Calculated properties

formula & symmetry & system & functional & remark & defect concentration giving Δκ$_L$/κ$_L$,0 = −10% at 300 K [cm^-3] & defect concentration giving Δκ$_L$/κ$_L$,0 = −50% at 300 K [cm^-3] \\
\hline
indium gallium zinc oxide (ZnInGaO$_4$) & R3m, rhombohedral & point defect Ce$_{\mathrm{Zn}}$, ordered model, charge +2, no free-carrier scattering, averaged over directions & PBEsol (partly with r²SCAN force constants) + T-matrix and Boltzmann transport & the same calculation in r2SCAN missed its lab check on dopants that give free carriers; the defect's scattering is probably a little low; the real, disordered material conducts heat much less well & 8e+18 & 1.8e+20 \\
4H-silicon carbide & - & point defect Ta$_{\mathrm{C}}$, 4H polytype, quasi-cubic (k) C site, charge +2, 1 unpaired electron, Ta relaxed off the site, no free-carrier scattering, averaged over directions & HSE06 (partly with r²SCAN force constants) + T-matrix and Boltzmann transport & the same calculation in r2SCAN missed its lab check on dopants that give free carriers; the defect's scattering is probably a little low; leaves out scattering by the defect's spin or reorientation; from a small supercell, whose images affect the defect strongly & 7.8e+17 & 1.4e+19 \\